DFT results

r2SCAN+rVV10 with HSE06 band edges gives Nb on Zr's site in Hf3ZrS8 [R-3m] (remark: further charges may be stable) a (+/0) defect level above the top of the valence band of 1.09 eV and a (+/0) defect level below the bottom of the conduction band of 0.61 eV.

r2SCAN+rVV10 predicts that the (001) surface of Cs3HgBr5 [Pnma] (ending in Br over Br and 2 Cs, from the bulk band edges) has an electron affinity (EA) of 3.87 eV.

HSE06 predicts that an arsenic monovacancy in SrCa8As6 (strontium calcium arsenide) [R-3] (remark: further charges may be stable) has a (2+/+) defect level above the top of the valence band of 0.63 eV and a (2+/+) defect level below the bottom of the conduction band of 1.41 eV.

r2SCAN gives Zn at infinite dilution in ordered Sn0.125Ge0.875 [P-43m] (remark: it replaces Sn) an enthalpy of solution at saturation of 0.71 eV and a change in volume on solute incorporation of -12.3 Å³ per solute atom.

r2SCAN with HSE06 band edges predicts that a nitrogen monovacancy in Ca3Al2N4 (calcium aluminum nitride) [C2/c] (site 8f at 0.16 0.07 0.58) (remark: further charges may be stable) has a zero-phonon line energy E_ZPL for capture of an electron by the defect with charge +2 of 2.60 eV, a lattice relaxation energy for electron capture by the +2 charge state of 0.79 eV, an average phonon energy ⟨ħω⟩ for electron trapping at a defect of charge +2 of 55 meV, a lower bound on the Huang–Rhys factor S for electron capture in charge state +2 of 14.4, a classical barrier for nonradiative electron capture in the +2 charge state of 1.05 eV and a PL band maximum ħω_max for radiative capture of a CBM electron in charge state +2 of 1.81 eV.

r2SCAN gives a random alloy of Zr5Pt2.25Ir0.75 [P63/mcm] a mean nearest-neighbour Zr–Pt distance of 2.91 Å, a mean nearest-neighbour Zr–Ir distance of 2.88 Å, a mean separation between nearest-neighbor platinum atoms of 3.20 Å, a mean nearest-neighbour Pt–Ir distance of 3.38 Å and a mean separation between nearest-neighbor iridium atoms of 3.14 Å.

r2SCAN+U predicts that a random alloy of Ni0.667Co2.333V2O8 [Cmce] has a cell volume per atom of 11.0 Å^3/atom.

r2SCAN predicts that the full-Heusler ScPd2Sn(111) surface (outermost layer half a layer of Sn, subsurface Pd) has a vertical relaxation of surface tin (negative towards the centre of the slab) of -0.16 Å.

HSE06 predicts that a randomly mixed alloy of MgSeS (37.8% S) [F-43m] has a theoretical band gap Eg of 3.85 eV.

r2SCAN+rVV10 with HSE06 band edges predicts that bismuth-site chromium in BiI3 (bismuth triiodide) [P-31m] has a ZPL (h⁺ capture at q = -1) of 1.95 eV, a relaxation energy for hole capture in charge state -1 of 0.62 eV, a mean phonon energy ħω for hole capture at q = -1 of 10 meV, a lower bound on the electron–phonon coupling strength (Huang–Rhys S) for hole capture at defect charge -1 of 61.8, a classical hole capture barrier (q = -1) of 0.70 eV and a luminescence band maximum for radiative capture of a hole by the defect with charge -1 of 1.32 eV.

r2SCAN with HSE06 band edges gives sulfur-site selenium in vysotskite (palladium sulfide) [P4_2/m] (in the growth that favours it most) a defect formation energy at the valence band maximum (q = 0) of 0.11 eV.

HSE06 gives a (110) slab of BaCoF5 (barium cobalt fluoride) [P2_12_12_1] (outermost layer half a layer of F, subsurface F, F, 2 F and BaCoF2, from the bulk band edges) an electron affinity (EA) of 5.45 eV.

r2SCAN with HSE06 band edges gives oxygen-site fluorine in In1 O12 P2 S1 Ta1 [Cc] (site 4a at 0.49 0.4 0.68, in the growth that favours it most) (remark: further charges may be stable) a defect formation energy with EF halfway between the VBM and CBM of 0.11 eV.

HSE06 gives a pair made of zirconium-site aluminum and zirconium-site germanium in monoclinic zirconia (remark: the host may rearrange around Al_Zr–Ge_Zr(+1)) a total magnetisation (charge state +1) of 2 Bohr magnetons.

r2SCAN with HSE06 band edges gives N on S's site in Ag2BeSiS4 [I-4] (remark: further charges may be stable) a (0/-) defect level above the top of the valence band of 0.62 eV and a (0/-) defect level below the bottom of the conduction band of 2.76 eV.

r2SCAN gives the B1 Si3 Tb5(10-10) surface [P6_3/mcm] (outermost layer Si, subsurface Tb) a vacuum work function of 4.50 eV.